Calculated properties

Task: estimate the PBE0-D3(BJ)//ωB97X-D3(BJ) result for F⁺ fragment ion production via e⁻ + InF2Cl → InFCl + F⁺ + 2e⁻ in the gas phase (remark: not checked against measurements).
Answer: thermochemical onset at 0 K 21.68 eV

Task: estimate the PBE0-D3(BJ)//ωB97X-D3(BJ) result for the gas-phase dissociative ionization e⁻ + YCl2(OiPr) → YCl2⁺ + OiPr + 2 e⁻ (remark: not checked against measurements).
Answer: thermochemical onset at 0 K 11.51 eV

Task: estimate the ωB97M-V//ωB97X-D3(BJ) result for the gas-phase ion-pair formation e⁻ + SnPhCl3 → SnPhCl2⁺ + Cl⁻ + e⁻ (remark: not checked against measurements).
Answer: thermochemical onset at 0 K 7.60 eV

Task: estimate the B2GP-PLYP-D3(BJ)//ωB97X-D3(BJ) result for the gas-phase electron-impact dissociative ionization e + MoOCl2 → MoCl2⁺ + O + 2e (remark: not checked against measurements).
Answer: thermochemical onset at 0 K 15.45 eV

Q: What does r²SCAN-D4//ωB97X-D3(BJ) give for the gas-phase dissociative electron attachment e⁻ + SiH2Cl2 → SiH2Cl⁻ + Cl (remark: not checked against measurements)?
A: The thermochemical onset at 0 K is 2.92 eV.

Task: estimate the CCSD(T)//ωB97X-D3(BJ) result for the gas-phase dissociative ionization e⁻ + Si(O)HMe → Si(O)H + CH3⁺ + 2 e⁻ (remark: not checked against measurements).
Answer: thermochemical onset at 0 K 13.38 eV

Task: estimate the ωB97M-V//ωB97X-D3(BJ) result for the gas-phase dissociative ionization e⁻ + TaCl5(PMe3) → TaCl4(PMe3)⁺ + Cl + 2 e⁻ (remark: not checked against measurements).
Answer: thermochemical onset at 0 K 10.18 eV

Q: What does ωB97M-V//ωB97X-D3(BJ) give for the gas-phase dissociative electron attachment e⁻ + SiMe3(OCH2CF3) → SiMe2(OCH2CF3)⁻ + CH3 (remark: not checked against measurements)?
A: The thermochemical onset at 0 K is 2.63 eV.

Q: What does B2GP-PLYP-D3(BJ)//ωB97X-D3(BJ) give for the gas-phase dissociative electron attachment e⁻ + Nb(vinyl)F4 → NbF4 + C2H3⁻ (remark: not checked against measurements)?
A: The thermochemical onset at 0 K is 2.20 eV.

Task: estimate the B2GP-PLYP-D3(BJ)//ωB97X-D3(BJ) result for the dissociative attachment process e + RuCl2(CO)4 → Cl + RuCl(CO)4⁻ in the gas phase (remark: not checked against measurements).
Answer: thermochemical onset at 0 K 0.01 eV

Task: estimate the ωB97M-V//ωB97X-D3(BJ) result for Cl⁺ fragment ion production via e⁻ + CoF2Cl → CoF2 + Cl⁺ + 2e⁻ in the gas phase (remark: not checked against measurements).
Answer: thermochemical onset at 0 K 14.86 eV

Task: estimate the PBE0-D3(BJ)//ωB97X-D3(BJ) result for the gas-phase dissociative ionization e⁻ + c-C4H6F2 → C4H6F (SMILES F[C]1CCC1) + F⁺ + 2 e⁻ (parent molecule: 1,1-difluorocyclobutane).
Answer: thermochemical onset at 0 K 22.50 eV

Task: estimate the r²SCAN-D4//ωB97X-D3(BJ) result for the gas-phase dissociative ionization e⁻ + GeH(CF3) → GeH + CF3⁺ + 2 e⁻ (remark: not checked against measurements).
Answer: thermochemical onset at 0 K 11.62 eV

Task: estimate the B2GP-PLYP-D3(BJ)//ωB97X-D3(BJ) result for the gas-phase dissociative ionization e⁻ + C2F5CH2OH → CF3CFCH2OH + F⁺ + 2 e⁻ (parent molecule: 2,2,3,3,3-pentafluoro-1-propanol) (remark: this method's mean absolute error is over its lab check's limit).
Answer: thermochemical onset at 0 K 22.31 eV

Task: estimate the ωB97M-V//ωB97X-D3(BJ) result for the gas-phase dissociative ionization e⁻ + SiF3(NHtBu) → SiF3⁺ + NHtBu + 2 e⁻ (remark: not checked against measurements).
Answer: thermochemical onset at 0 K 13.95 eV

Task: estimate the B2GP-PLYP-D3(BJ)//ωB97X-D3(BJ) result for the gas-phase dissociative ionization e⁻ + Pt(MeCp)Me3 → PtMe3⁺ + MeCp + 2 e⁻ (remark: not checked against measurements).
Answer: thermochemical onset at 0 K 9.92 eV

Q: What does B2GP-PLYP-D3(BJ)//ωB97X-D3(BJ) give for the dissociative attachment process e + Al(O)H → H⁻ + AlO in the gas phase (remark: not checked against measurements)?
A: The thermochemical onset at 0 K is 2.70 eV.

Task: estimate the ωB97M-V//ωB97X-D3(BJ) result for the gas-phase ion-pair formation e⁻ + TiCl3(StBu) → TiCl2(StBu)⁺ + Cl⁻ + e⁻ (remark: not checked against measurements).
Answer: thermochemical onset at 0 K 7.82 eV

Q: What does PBE0-D3(BJ)//ωB97X-D3(BJ) give for the gas-phase ion-pair formation e⁻ + BH2(tBu) → BH2⁻ + tBu⁺ + e⁻ (remark: not checked against measurements; a ground state's spin is unsure)?
A: The thermochemical onset at 0 K is 10.23 eV.

Q: What does PBE0-D3(BJ)//ωB97X-D3(BJ) give for the pyridine-loss channel leading to CuCl⁻ in gas-phase DEA to CuCl·py (py: pyridine) (remark: not checked against measurements)?
A: The thermochemical onset at 0 K is 0.54 eV.

Task: estimate the PBE0-D3(BJ)//ωB97X-D3(BJ) result for the gas-phase dissociative ionization e⁻ + FeCpH(CO)2 → FeH(CO)2⁺ + Cp + 2 e⁻ (remark: not checked against measurements; a ground state's spin is unsure; a structure keeps a stray imaginary mode).
Answer: thermochemical onset at 0 K 11.37 eV

Q: What does B2GP-PLYP-D3(BJ)//ωB97X-D3(BJ) give for the electron-induced cleavage of a free Nb(NH2)3 molecule into neutral Nb(NH2)2, the NH2⁺ fragment ion and 2 outgoing electrons (remark: not checked against measurements)?
A: The thermochemical onset at 0 K is 15.01 eV.

Task: estimate the PBE0-D3(BJ)//ωB97X-D3(BJ) result for ion-pair production in the gas phase (e + SeCl(NH2) → SeCl⁺ + NH2⁻ + e) (remark: not checked against measurements).
Answer: thermochemical onset at 0 K 11.32 eV

Task: estimate the ωB97M-V//ωB97X-D3(BJ) result for Cl⁺ fragment ion production via e⁻ + BCl2I → BClI + Cl⁺ + 2e⁻ in the gas phase (remark: not checked against measurements).
Answer: thermochemical onset at 0 K 18.09 eV